amorphous Si₃N₄ with 4.3×10¹⁴ cm⁻² NH₂ and 4.3×10¹⁴ cm⁻² NH, reaction N-H* + MoCl5 → N-MoCl4* + HCl at a full inhibitor layer of acetylacetone (enol) (bound by Hacac + NH2* → C5H7O2* + NH3; 3.4 per nm²), less one molecule per cell,, 1.16 nm² supercell, gas pressure 10 Pa by transition-state theory on r2SCAN+rVV10 (remark: not checked against measurements; from a constrained structure, not a true saddle; its edge-sharing tetrahedra may be unusually reactive; one patch of a glass that a learned potential made; the slab has a lower form; the true top may be higher; with estimated vibrations) → log10 of the net turnover frequency in s⁻¹ at 250 °C, neglecting competing reactions -3.8, log10 of the net turnover frequency in s⁻¹ at 400 °C, neglecting competing reactions -3.4, log10 of the net turnover frequency in s⁻¹ at 550 °C, neglecting competing reactions -3.1
bare Ru(0001), reaction [I]* + HfCl4 → Cl* + [I]HfCl3 at a full inhibitor layer of iodoethane (bound by EtI → C2H4* + I* + ½ H2; 2.5 per nm²), 1.57 nm² cell, gas at 10 Pa by transition-state theory on r2SCAN+rVV10 (remark: not checked against measurements; no saddle was found; the products lie above the transition state; with estimated vibrations) → log10 of the net turnover frequency in s⁻¹ at 150 °C, neglecting competing reactions -12.2, log10 of the net turnover frequency in s⁻¹ at 250 °C, neglecting competing reactions -9.0, log10 of the net turnover frequency in s⁻¹ at 350 °C, neglecting competing reactions -6.8